First-principles data

1. tetragonal Pd7AlGe2 (I4/mmm, No. 139): PET-OMat-S (machine-learned potential) formation energy -0.55 eV/atom
2. Li6MoO6 (R-3): LDA mean high-frequency relative permittivity 3.949, n_∞ (orientational average) 1.987, optical anisotropy Δn (n_e − n_o) -0.026
3. CH2ClI (Pna21), at 2 GPa: PBEsol+D3(BJ) average electron effective mass 1.21 m_0
4. orthorhombic TaFe2B (Cmcm, No. 63): r²SCAN bulk modulus B_0 225 GPa
5. orthorhombic RhNiCu2Al4 (Imma, No. 74): LDA (VWN) (remark: doubtful: it includes the strain energy of another functional's geometry) energy relative to the Amm2 ordering -0.179 meV per atom
6. tetragonal Sc2Pd3ZnSi4 (P-4m2, No. 115): MACE-MPA-0 (machine-learned potential) arithmetic mean of the Voigt and Reuss shear moduli 32.17 GPa, VRH Young's modulus 89.06 GPa, elastic stiffness coefficient c11 150.9 GPa, elastic stiffness coefficient c12 105.9 GPa, elastic stiffness coefficient c13 116.2 GPa, elastic stiffness coefficient c33 185.4 GPa
7. orthorhombic Ta2W3C2N3 (Amm2, No. 38): GGA-PBEsol (remark: doubtful: the differences between the cells may be largely numerical noise or rounding) density of states within about 0.2 eV of the Fermi energy 0.189 states/eV per atom
8. monoclinic SrCaFeN2 (C2/m, No. 12), -1.5% axial strain in the [100] direction: r²SCAN magnetization M 0.00 Bohr magnetons per atom
9. Ba2YFe3O8 (P4/mmm), -0.75% biaxial strain in the (100) plane: GGA-PBEsol (remark: doubtful) total energy per atom referenced to zero strain 1.178 meV per atom, average in-plane stress (tensile positive) -1.911 GPa
10. rhombohedral RbSmO2 (R-3m, No. 166), +1.5% axial strain in the [0001] direction: vdW-DF2 magnetization M 1.25 Bohr magnetons per atom
11. tetragonal Mn6GaGe (P4/mmm, No. 123), +2% equibiaxial strain in (100), other strain components zero: HSEsol magnetization M 1.01 Bohr magnetons per atom
12. BiInF6 (P3): WC (remark: doubtful: it includes the strain energy of another functional's geometry) energy relative to the R-3 ordering 1.785 meV per atom
13. tetragonal YMn2C2 (I4/mmm, No. 139), magnetic ordering: ferromagnetic: LDA magnetization M 0.00 Bohr magnetons per atom
14. TiNbNi2Zn2 (P-3m1), -1.5% biaxial strain in the (0001) plane: SevenNet-l3i5 (machine-learned potential) V/N 13.8 Å³ per atom
15. Cu4Cd2SiGeS8 (Amm2), on the lattice of Cu4Zn2SiGeS8: HSE12s theoretical band gap E_g 2.45 eV
16. orthorhombic C3H20N4Te10 (Fmm2, No. 42): rVV10 theoretical lowest direct bandgap 0.528 eV
17. orthorhombic Cs3AsO2S2 (Imm2, No. 44): vdW-DF3-opt1 theoretical lowest direct bandgap 2.808 eV
18. PbCd2ZnSe4 (Pm): r²SCAN unit cell dimension a 6.971 angstrom, lattice constant b 4.250 angstrom, c-axis length 7.944 angstrom, calculated density 5.747 g/cm³, average nearest-neighbor distance 2.584 angstrom, conventional unit cell angle β 93.19 deg
19. Lu4Pd5In (P4/mmm): SevenNet-l3i5 (machine-learned potential) formation energy -0.90 eV/atom
20. trigonal HfZrCo4 (P-3m1, No. 164): HSE (remark: doubtful: the cell isn't fully relaxed) density of states within about 0.4 eV of the Fermi energy 0.552 states/eV per atom, spin polarization around the Fermi energy -6.61 %, largest single-site spin moment (m_max) 2.074 μB
21. tetragonal Ba2Zn7Cd (P-4m2, No. 115): r²SCAN unit cell dimension a 4.534 angstrom, c-axis length 11.07 angstrom, calculated density 6.164 g/cm³, average nearest-neighbor distance 2.824 angstrom
22. rhombohedral WRu4NiAl2 (R-3m, No. 166): SevenNet-l3i5 (machine-learned potential) lowest optical-branch frequency at the BZ center (negative for an imaginary mode) 81.61 cm⁻¹
23. BaMoPO6 (P312): LAK magnetization M 0.11 Bohr magnetons per atom
24. cubic ErPdSb (F-43m, No. 216): MS-B86bl density of states within about 0.2 eV of the Fermi energy 2.591 states/eV per atom, mean Fermi velocity ⟨v_F⟩ 0.477 10⁵ m/s, spin polarization around the Fermi energy -94.74 %, largest single-site spin moment (m_max) 2.752 μB
25. orthorhombic Fe2AlGe (Fmm2, No. 42): PET-OMat-S (machine-learned potential) isotropic aggregate V_S 3.533 km/s, Θ_D (elastic) 514.9 K
26. CsTlIn2Cl4 (P2/m): PET-OMat-S (machine-learned potential) (remark: without LO-TO splitting) highest optical phonon frequency at Γ 146 cm⁻¹
27. orthorhombic BaSr2Hg4 (Immm, No. 71), biaxial ε_∥ = -1.5%, (001) plane: r²SCAN unit cell dimension a 4.247 angstrom, lattice constant b 4.956 angstrom, c-axis length 21.63 angstrom, calculated density 8.132 g/cm³, average nearest-neighbor distance 3.178 angstrom, shortest Ba–neighbor distance in the first coordination shell 3.582 angstrom
28. monoclinic BaPd2S4 (P21/m, No. 11), biaxial ε_∥ = +1.6%, (001) plane: evGW0@PBEsol theoretical lowest direct bandgap 1.899 eV
29. Mn2Rh3Ge (P-3m1), at 6 GPa: r²SCAN density of states within about 0.2 eV of the Fermi energy 0.242 states/eV per atom, spin polarization around the Fermi energy 61.84 %, largest single-site spin moment (m_max) 3.894 μB, orbital magnetic moment of the most magnetic element 0.014 μB
30. rhombohedral Pd6In (R-3, No. 148): GGA-PBEsol formation energy -0.13 eV/atom
31. rhombohedral In4Al3P3As4 (R3m, No. 160), 4.5 GPa: r²SCAN V/N 23.4 Å³ per atom
32. trigonal Mg2CdZnS4 (P3m1, No. 156), biaxial ε_∥ = -1.2%, (0001) plane: HSE unit cell dimension a 3.953 angstrom, c-axis length 26.38 angstrom, calculated density 3.299 g/cm³, average nearest-neighbor distance 2.417 angstrom, shortest Zn–neighbor distance in the first coordination shell 2.343 angstrom, maximum distance from Zn to its first-shell neighbors 2.401 angstrom